Simulation summary

| crystal | space group | case | theory | result |
|---|---|---|---|---|
| ThIrBi | F-43m | (110) surface, 4.8 Å film | r2SCAN | avg. NN distance rNN 2.651 Å; separation of the film's two opposite outermost atomic planes 3.004 Å |
| Y3AuAl3Si2 | P-62m | (10-10) surface, 17.9 Å film | r2SCAN | avg. NN distance rNN 2.741 Å; separation of the film's two opposite outermost atomic planes 16.91 Å; separation of the closest pair of atoms 2.594 Å |